Simulation summary

Q: What does r²SCAN shifted to the HSE06 gap give for Na$_{2}$MgH$_{4}$ (I4$_{1}$/acd, No. 142)?
A: The RI at 589 nm (polarization ⊥ c) is 1.78 and the c-axis refractive index at 589 nm is 1.77.

Task: estimate the r²SCAN+rVV10 result for Cs2RbPtO2 (Pnnm).
Answer: heat of formation -1.1 eV per atom

Q: What does r²SCAN give for Y$_{3}$Co$_{4}$Ga$_{2}$ (C2/m, No. 12)?
A: The stiffness coefficient c$_{46}$ is 10.1 GPa.

Task: estimate the r²SCAN+rVV10 result for C15H22AlNO (P-1).
Answer: Al quadrupolar coupling constant C$_{Q}$ (absolute value) 22.1 MHz, highest NQR transition frequency for Al 6.32 MHz, zz component of the O electric-field-gradient tensor in its principal axis system -19.4 ×10²¹ V/m², η$_{Q}$(O) 0.66, O quadrupolar coupling constant C$_{Q}$ (absolute value) 12.0 MHz and highest NQR transition frequency for O 3.35 MHz

Task: estimate the r²SCAN result for ScHf2NbCo8 (R3m).
Answer: Sc spin moment magnitude (with SOC) 0.29 μ_B, Hf spin moment magnitude (with SOC) 0.27 μ_B, Nb spin moment magnitude (with SOC) 0.28 μ_B, Co spin moment magnitude (with SOC) 1.39 μ_B and total spin moment M$_{spin}$ with spin–orbit coupling (SOC) 8.58 μB per formula unit

Task: estimate the r²SCAN+rVV10 result for Cu$_{2}$GeTe$_{3}$ (Cc, No. 9).
Answer: mean Bader charge on copper atoms 0.19 e, mean Bader charge on germanium atoms 0.40 e and mean Bader charge on tellurium atoms -0.26 e

Task: estimate the r²SCAN+rVV10 result for MgGa$_{2}$SnAs$_{4}$ (I$\bar{4}$2m, No. 121).
Answer: shear elastic modulus 32.9 GPa, modulus of elasticity 84.3 GPa, Poisson ratio (ν) 0.28, crystallographic density D$_{x}$ 4.87 g/cc, bulk modulus B 63.7 GPa and A^U 0.55

Task: estimate the r²SCAN+rVV10 result for Sn$_{5}$Te$_{6}$ (C2/m, No. 12).
Answer: ρλ figure of merit along the worst transport axis 34.3 ×10⁻¹⁶ Ω m²